We ran LAK on r2SCAN geometries on the nearest metal to an H on metal at an O vacancy holding one H (charge +1) in amorphous indium gallium zinc oxide with an atomic ratio of In:Ga:Zn = 4:2:3 (remark: such values missed their lab check; a learned potential made the glass; some sites include a lasting rearrangement of the glass) and found that its size of the quadrupole coupling C_Q of ⁶⁷Zn (mean over 4 sites where that is Zn) is 21.6 MHz, its size of the quadrupole coupling C_Q of ⁶⁷Zn (lowest of 4 sites where that is Zn) is 16.8 MHz, its size of the quadrupole coupling C_Q of ⁶⁷Zn (highest of 4 sites where that is Zn) is 27.3 MHz, its scatter (1σ) of the size of the quadrupole coupling C_Q of ⁶⁷Zn (over 4 sites where that is Zn) is 5.0 MHz, its size of the quadrupole coupling C_Q of ⁷¹Ga (mean over 7 sites where that is Ga) is 20.8 MHz and its size of the quadrupole coupling C_Q of ⁷¹Ga (lowest of 7 sites where that is Ga) is 11.3 MHz.
When a metal with a share of the trapped electrons at an O vacancy holding one H (charge -1; with two electrons trapped on metals) in non-crystalline InGaZnO₄ is calculated with r2SCAN (remark: such values missed their lab check; a learned potential made the glass; some sites may ionize in a larger cell; some sites include a lasting rearrangement of the glass; most sites are probably less stable than at charge +1), the size of the quadrupole coupling C_Q of ⁶⁷Zn (mean over the 3 sites where it's bonded to 4 O) is 12.0 MHz.
We ran r2SCAN on the metal atom (of those within 4 Å) whose 1s level changes most at an O vacancy (charge +2) in amorphous In-Zn mixed oxide with a molar In-to-Zn ratio of 1:3 (remark: such values missed their lab check; a learned potential made the glass; some sites include a lasting rearrangement of the glass) and found that its size of the quadrupole coupling C_Q of ⁶⁷Zn (mean over 15 sites where that is Zn) is 37.4 MHz, its size of the quadrupole coupling C_Q of ⁶⁷Zn (lowest of 15 sites where that is Zn) is 14.5 MHz, its size of the quadrupole coupling C_Q of ⁶⁷Zn (highest of 15 sites where that is Zn) is 57.3 MHz, its scatter (1σ) of the size of the quadrupole coupling C_Q of ⁶⁷Zn (over 15 sites where that is Zn) is 16.5 MHz, its size of the quadrupole coupling C_Q of ⁶⁷Zn (mean over the 7 sites where it's bonded to 3 O) is 53.5 MHz and its size of the quadrupole coupling C_Q of ⁶⁷Zn (mean over the 8 sites where it's bonded to 4 O) is 23.2 MHz.
When the nearest metal to an H on metal at an O vacancy holding one H (charge +1) in amorphous indium gallium zinc oxide with an atomic ratio of In:Ga:Zn = 2:1:1 is calculated with r2SCAN (remark: such values missed their lab check; a learned potential made the glass; some sites include a lasting rearrangement of the glass), the size of the quadrupole coupling C_Q of ⁶⁷Zn (mean over 6 sites where that is Zn) is 21.2 MHz, the size of the quadrupole coupling C_Q of ⁶⁷Zn (lowest of 6 sites where that is Zn) is 15.4 MHz, the size of the quadrupole coupling C_Q of ⁶⁷Zn (highest of 6 sites where that is Zn) is 32.1 MHz and the scatter (1σ) of the size of the quadrupole coupling C_Q of ⁶⁷Zn (over 6 sites where that is Zn) is 5.9 MHz.
We ran HSE06 on r2SCAN geometries on a metal with a share of the trapped electrons at interstitial H (charge -1; with two electrons trapped on metals) in amorphous indium gallium zinc oxide with an atomic ratio of In:Ga:Zn = 5:1:6 (remark: such values missed their lab check; a learned potential made the glass; most sites may ionize in a larger cell; some sites aren't minima in HSE06; most sites include a lasting rearrangement of the glass; most sites are probably less stable than at charge +1) and found that its size of the quadrupole coupling C_Q of ⁶⁷Zn (mean over 7 sites where that is Zn) is 16.4 MHz, its size of the quadrupole coupling C_Q of ⁶⁷Zn (lowest of 7 sites where that is Zn) is 10.4 MHz, its size of the quadrupole coupling C_Q of ⁶⁷Zn (highest of 7 sites where that is Zn) is 24.2 MHz and its scatter (1σ) of the size of the quadrupole coupling C_Q of ⁶⁷Zn (over 7 sites where that is Zn) is 5.0 MHz.
We ran r2SCAN on a metal with a share of the trapped electrons at an O vacancy holding one H (charge -1; with two electrons trapped on metals) in amorphous indium gallium zinc oxide with an atomic ratio of In:Ga:Zn = 1:1:2 (remark: such values missed their lab check; a learned potential made the glass; most sites may ionize in a larger cell; some sites include a lasting rearrangement of the glass; most sites are probably less stable than at charge +1) and found that its size of the quadrupole coupling C_Q of ⁶⁷Zn (mean over 6 sites where that is Zn) is 23.2 MHz, its size of the quadrupole coupling C_Q of ⁶⁷Zn (lowest of 6 sites where that is Zn) is 13.1 MHz, its size of the quadrupole coupling C_Q of ⁶⁷Zn (highest of 6 sites where that is Zn) is 37.3 MHz and its scatter (1σ) of the size of the quadrupole coupling C_Q of ⁶⁷Zn (over 6 sites where that is Zn) is 8.1 MHz.
We ran LAK on r2SCAN geometries on the metal atom (of those within 4 Å) whose 1s level changes most at interstitial H (charge +1) in amorphous indium gallium zinc oxide with an atomic ratio of In:Ga:Zn = 1:2:1 (remark: such values missed their lab check; a learned potential made the glass; some sites include a lasting rearrangement of the glass) and found that its size of the quadrupole coupling C_Q of ⁶⁷Zn (mean over 5 sites where that is Zn) is 24.1 MHz, its size of the quadrupole coupling C_Q of ⁶⁷Zn (lowest of 5 sites where that is Zn) is 18.5 MHz, its size of the quadrupole coupling C_Q of ⁶⁷Zn (highest of 5 sites where that is Zn) is 30.5 MHz, its scatter (1σ) of the size of the quadrupole coupling C_Q of ⁶⁷Zn (over 5 sites where that is Zn) is 5.2 MHz, its size of the quadrupole coupling C_Q of ⁷¹Ga (mean over 5 sites where that is Ga) is 19.1 MHz and its size of the quadrupole coupling C_Q of ⁷¹Ga (lowest of 5 sites where that is Ga) is 11.9 MHz.
When the nearest metal to an H on metal at an O vacancy holding two H (charge 0) in amorphous indium gallium zinc oxide with an atomic ratio of In:Ga:Zn = 3:1:1 is calculated with HSE06 on r2SCAN geometries (remark: such values missed their lab check; a learned potential made the glass), the size of the quadrupole coupling C_Q of ⁶⁷Zn (mean over 4 sites where that is Zn) is 18.0 MHz, the size of the quadrupole coupling C_Q of ⁶⁷Zn (lowest of 4 sites where that is Zn) is 14.9 MHz, the size of the quadrupole coupling C_Q of ⁶⁷Zn (highest of 4 sites where that is Zn) is 21.6 MHz and the scatter (1σ) of the size of the quadrupole coupling C_Q of ⁶⁷Zn (over 4 sites where that is Zn) is 3.1 MHz.
When a metal with a share of the trapped electrons at interstitial H (charge -1; with two electrons trapped on metals) in amorphous In-Ga-Zn oxide (In:Ga:Zn = 1:1:4) is calculated with r2SCAN (remark: such values missed their lab check; a learned potential made the glass; most sites may ionize in a larger cell; some sites include a lasting rearrangement of the glass; most sites are probably less stable than at charge +1), the size of the quadrupole coupling C_Q of ⁶⁷Zn (mean over 9 sites where that is Zn) is 18.8 MHz, the size of the quadrupole coupling C_Q of ⁶⁷Zn (lowest of 9 sites where that is Zn) is 11.3 MHz, the size of the quadrupole coupling C_Q of ⁶⁷Zn (highest of 9 sites where that is Zn) is 30.3 MHz and the scatter (1σ) of the size of the quadrupole coupling C_Q of ⁶⁷Zn (over 9 sites where that is Zn) is 6.7 MHz.
When the metal atom (of those within 4 Å) whose 1s level changes most at interstitial H (charge +1) in amorphous Ga-Zn oxide (Ga:Zn = 1:5) is calculated with r2SCAN (remark: such values missed their lab check; a learned potential made the glass; some sites include a lasting rearrangement of the glass), the size of the quadrupole coupling C_Q of ⁶⁷Zn (mean over 6 sites where that is Zn) is 21.7 MHz, the size of the quadrupole coupling C_Q of ⁶⁷Zn (lowest of 6 sites where that is Zn) is 14.1 MHz, the size of the quadrupole coupling C_Q of ⁶⁷Zn (highest of 6 sites where that is Zn) is 32.6 MHz and the scatter (1σ) of the size of the quadrupole coupling C_Q of ⁶⁷Zn (over 6 sites where that is Zn) is 6.1 MHz.
When the nearest metal to an H on metal at an O vacancy holding one H (charge +1) in amorphous In-Zn mixed oxide with a molar In-to-Zn ratio of 1:2 is calculated with r2SCAN (remark: such values missed their lab check; a learned potential made the glass; some sites include a lasting rearrangement of the glass), the size of the quadrupole coupling C_Q of ⁶⁷Zn (mean over 5 sites where that is Zn) is 21.8 MHz, the size of the quadrupole coupling C_Q of ⁶⁷Zn (lowest of 5 sites where that is Zn) is 17.8 MHz, the size of the quadrupole coupling C_Q of ⁶⁷Zn (highest of 5 sites where that is Zn) is 27.6 MHz and the scatter (1σ) of the size of the quadrupole coupling C_Q of ⁶⁷Zn (over 5 sites where that is Zn) is 4.5 MHz.
When the nearest metal to an H on metal at interstitial H (charge -1) in amorphous indium gallium zinc oxide with an atomic ratio of In:Ga:Zn = 2:1:3 is calculated with LAK on r2SCAN geometries (remark: such values missed their lab check; a learned potential made the glass; some sites aren't minima in HSE06; most sites probably have a lower form), the size of the quadrupole coupling C_Q of ⁶⁷Zn (mean over 4 sites where that is Zn) is 25.2 MHz, the size of the quadrupole coupling C_Q of ⁶⁷Zn (lowest of 4 sites where that is Zn) is 16.5 MHz, the size of the quadrupole coupling C_Q of ⁶⁷Zn (highest of 4 sites where that is Zn) is 38.9 MHz and the scatter (1σ) of the size of the quadrupole coupling C_Q of ⁶⁷Zn (over 4 sites where that is Zn) is 9.9 MHz.